DFT results

BeTe (P4_2/mnm); HSE06; theoretical direct band gap 2.91 eV; theoretical band gap with SOC 2.32 eV; crystal density 4.84 g/cc; energy relative to competing phases 69 meV per atom [experiment: BeTe (F-43m): smallest direct gap = 4.1 eV (298 K), band gap = 2.8 eV (indirect); BeTe (zincblende, F-43m): density = 5.09 g/cm³ (calculated (X-ray) density)]
TmNi2Ge2 (I4/mmm); r2SCAN; rigidity modulus 52 GPa; Young's modulus 139 GPa
Cu4Hf3O8 (R-3m); HSE06; theoretical direct band gap 3.23 eV; theoretical band gap with SOC 3.21 eV
La3Al2N3 (I4/mmm); r2SCAN; incompressibility 111 GPa
Ba3Sn2RuO9 (P4/mmm), (001) surface; r2SCAN (remark: on the SnO2 side of (001), with the saddle 0.78 eV below the gas); kinetic barrier to dissociative adsorption of H2O gas with the r2SCAN meta-GGA 0.00 eV
clinopyroxene MgGeO3 (C2/c); derived from HSE06, and from the study of self-trapping (r²SCAN, with the carrier's self-interaction removed), with any spin-orbit correction; theoretical Eg (incl. any SOC shift) − STH level depth 2.55 eV
AlPSeS3 (P-4); HSE06+D3; magnetization M 0.00 μB/atom
NaNd3SiS7 (P6_3), (10-10) face; r2SCAN; surface energy σ 0.66 J/m²
CsLiGa2Te2Se2 (C2/m); r²SCAN+rVV10; theoretical direct band gap 1.69 eV
LuSc22MoSe24S24 (P1); HSEsol (remark: the magnetic order is undecided); largest local moment 1.87 μB; net magnetization 0.02 T
Hg3ZnS4 (I-42m); r2SCAN; crystal density 6.83 g/cc; energy relative to competing phases 31 meV per atom; cohesive energy per atom 2.21 eV per atom
tetragonal LiMnO2 (I4_1/amd), ion: Li, by: vacancy, directions: 3; HSE06 (on a learned potential's structures, which DFT didn't relax again where its forces were small, with any size correction from that potential's own relaxations, and in HSE06's lattice); Li vacancy migration barrier for 3D diffusion (HSE06) 0.21 eV
Ca2MoTeO8 (P2); r2SCAN; electronic dielectric permittivity εel (r2SCAN meta-GGA) 3.86
Ru3Rh3Pt4Ge2 (P3m1); r²SCAN+rVV10; crystal density 14.94 g/cc; energy relative to competing phases 209 meV per atom; cohesive energy per atom 5.87 eV per atom; N(EF) 0.85 per eV per atom
stillwellite-type CaBPO5; r2SCAN; crystal density 3.16 g/cc; energy relative to competing phases -7 meV per atom; cohesive energy per atom 6.10 eV per atom [experiment: density = 3.106 g/cm³ (hexagonal)]
Li2Nb3Ga7O2 (P2/c), no spin; r2SCAN; crystal density 7.08 g/cc; cohesive energy per atom 4.23 eV per atom; N(EF) 0.263 per eV per atom
Ti2TaP6TeO24 (R3); r²SCANh; cell volume per atom 13.4 Å³/atom
SrSc7Hf8N16 (R-3m); r2SCAN; theoretical VBM–CBM gap 0.00 eV
Ti2RuO6 (P42/mnm); r2SCAN; cell volume per atom 10.5 Å³/atom
Au4Sb4P8IF47 (P1); HSE06+D3; theoretical VBM–CBM gap 4.09 eV
KSrCaYTe4 (R3m), neutral V_Te defect; r²SCAN+rVV10; M_tot(with vacancy) − M_tot(pristine) 0.00 μB
Ta10Ir2Ga3 (Pnnm), neutral V_Ga defect; r2SCAN; M_tot(with vacancy) − M_tot(pristine) 0.00 μB
Mg2RhV3O8 (R-3m); r2SCAN; crystal density 4.78 g/cc; energy relative to competing phases 140 meV per atom; cohesive energy per atom 5.70 eV per atom
Cu3Ru4O12 (Im-3), vacancy: Cu; r²SCAN, with the LDA for the positron; lifetime of delocalized positrons in the perfect lattice 189 ps
Hf2TaW3 (P-3m1); r2SCAN; enthalpy of formation 0.14 eV per atom
Sc4AlN3 (Cmcm), (021) face; r2SCAN; work function φ 3.01 eV
ZnGeTeO6 (P312); r2SCAN; crystal density 6.19 g/cc; energy relative to competing phases 5 meV per atom; cohesive energy per atom 4.16 eV per atom
W2Mn4Si5 (Ibam); r2SCAN; cell volume per atom 12.6 Å³/atom
Rb2Ba4Nb11O22 (I4/mmm); r2SCAN; magnetization M 0.00 μB/atom
Ca5(HAsO4)2(AsO4)2·4H2O (C2/c); HSE06; theoretical VBM–CBM gap 6.03 eV
IrGe (Pnma), (101) face; r2SCAN; surface energy σ 1.76 J/m²
Ti6O11 (C2/m); r2SCAN (remark: the magnetic order is undecided); largest local moment 0.35 μB; net magnetization 0.00 T; absolute spin polarisation at the Fermi level 0.00 %; energy gain of the FM state over the most stable alternative spin configuration -2 meV per magnetic atom